| Compound | Symmetry | Functional | Result | measured |
|---|---|---|---|---|
| C7H9NO2 | P-1 | r2SCAN+rVV10 shifted to the HSE06 gap | refractive index at 589 nm (at 8° from b) 1.57; refractive index at 589 nm (nearly perpendicular to the ab plane) 1.87; refractive index at 589 nm (at 24° from a) 1.88 | - |
| AgTe3I | Pmna | r2SCAN+rVV10 shifted to the HSE06 gap | refractive index at 589 nm (along a) 3.79; refractive index at 589 nm (along b) 3.16; refractive index at 589 nm (along c) 4.32 | - |
| RaEu2F8 | C2/m | r2SCAN shifted to the HSE06 gap | refractive index at 589 nm (at 33° from c) 1.52; refractive index at 589 nm (at 24° from a) 1.54; refractive index at 589 nm (along b) 1.54 | - |
| Rb2VCl5F | I4mm | r2SCAN+U+rVV10 shifted to the HSE06 gap | refractive index at 589 nm (across c) 1.86; refractive index at 589 nm (along c) 1.91 | - |
| HoMoO4Br | P-1 | r2SCAN shifted to the HSE06 gap | refractive index at 589 nm (at 12° from b) 2.01; refractive index at 589 nm (at 17° from a) 2.10; refractive index at 589 nm (perpendicular to the ab plane) 2.14 | - |
| potassium lead yttrium chloride KPbYCl6 | P-31c | r2SCAN+rVV10 shifted to the HSE06 gap | refractive index at 589 nm (across c) 1.82; refractive index at 589 nm (along c) 1.76 | - |
| potassium scandium oxide K5ScO4 | Pmmn | r2SCAN shifted to the HSE06 gap | refractive index at 589 nm (along a) 1.68; refractive index at 589 nm (along b) 1.69; refractive index at 589 nm (along c) 1.66 | - |
| cesium rubidium technetium iodide CsRbTcI6 | P312 | r2SCAN+rVV10 shifted to the HSE06 gap | refractive index at 589 nm (across c) 2.33; refractive index at 589 nm (along c) 2.66 | - |
| cesium lithium manganese oxide Cs2LiMnO4 | Cmc2_1 | r2SCAN+U shifted to the HSE06 gap | refractive index at 589 nm (along a) 1.87; refractive index at 589 nm (along b) 1.83; refractive index at 589 nm (along c) 1.86 | - |
| C20S2F14 | C2/m | r2SCAN+rVV10 shifted to the HSE06 gap | refractive index at 589 nm (along b) 1.52; refractive index at 589 nm (at 5° from a) 2.15; refractive index at 589 nm (nearly perpendicular to the ab plane) 2.37 | - |
| Ga2HfCl4F2 | C2/m | r2SCAN+rVV10 shifted to the HSE06 gap | refractive index at 589 nm (at 42° from c) 1.84; refractive index at 589 nm (along b) 2.03; refractive index at 589 nm (at 32° from a) 2.15 | - |
| magnesium aluminum vanadium oxide Mg2AlVO6 | R3 | r2SCAN shifted to the HSE06 gap | refractive index at 589 nm (across c) 2.32; refractive index at 589 nm (along c) 2.27 | - |
| P4N4Br8 | P4_2/n | r2SCAN+rVV10 shifted to the HSE06 gap | refractive index at 589 nm (across c) 1.90; refractive index at 589 nm (along c) 2.01 | P4N4Br8 (Pnma): refractive index 1.812 (single crystal, greatest principal value), refractive index 1.72 (single crystal, least principal value) |
| plutonium ruthenium fluoride PuRuF6 | P-1 | r2SCAN shifted to the HSE06 gap | refractive index at 589 nm (at 26° from a) 1.69; refractive index at 589 nm (at 45° from b) 1.87; refractive index at 589 nm (another way at 45° from b) 2.28 | - |
| Co3Se4O10Cl2 | C2/m | r2SCAN+U shifted to the HSE06 gap | refractive index at 589 nm (at 28° from c) 1.84; refractive index at 589 nm (along b) 2.01; refractive index at 589 nm (at 45° from a) 2.05 | - |
| bismuth indium telluride Bi3InTe6 | Cmc2_1 | r2SCAN shifted to the HSE06 gap+SOC | refractive index at 589 nm (along a) 3.47; refractive index at 589 nm (along b) 3.52; refractive index at 589 nm (along c) 3.83 | - |
| PbYInCl6 | P-31c | r2SCAN+rVV10 shifted to the HSE06 gap | refractive index at 589 nm (across c) 1.98; refractive index at 589 nm (along c) 1.93 | - |
| Cr(NH3)F3 | Aem2 | r2SCAN+U+rVV10 shifted to the HSE06 gap | refractive index at 589 nm (along a) 1.56; refractive index at 589 nm (along b) 1.56; refractive index at 589 nm (along c) 1.61 | - |
| C12H13F3N2O4 | P2_1 | r2SCAN+rVV10 shifted to the HSE06 gap | refractive index at 589 nm (nearly perpendicular to the bc plane) 1.57; refractive index at 589 nm (along b) 1.69; refractive index at 589 nm (at 10° from c) 1.74 | - |
| yttrium copper gold oxide Y2CuAuO4 | P-6m2 | r2SCAN shifted to the HSE06 gap | refractive index at 589 nm (across c) 2.30; refractive index at 589 nm (along c) 2.12 | - |
| rubidium cadmium gold selenide RbCdAuSe2 | Cmme | r2SCAN+rVV10 shifted to the HSE06 gap | refractive index at 589 nm (along a) 2.51; refractive index at 589 nm (along b) 2.59; refractive index at 589 nm (along c) 2.53 | - |
| rubidium europium fluoride Rb3EuF7 | Cm | r2SCAN shifted to the HSE06 gap | refractive index at 589 nm (at 10° from c) 1.05; refractive index at 589 nm (at 46° from a) 1.40; refractive index at 589 nm (along b) 1.68 | - |
| rubidium indium iodide Rb4InI5 | I4 | r2SCAN+rVV10 shifted to the HSE06 gap | refractive index at 589 nm (across c) 1.91; refractive index at 589 nm (along c) 1.97 | - |
| AlSe | R3m | r2SCAN+rVV10 shifted to the HSE06 gap | refractive index at 589 nm (across c) 2.74; refractive index at 589 nm (along c) 2.58 | - |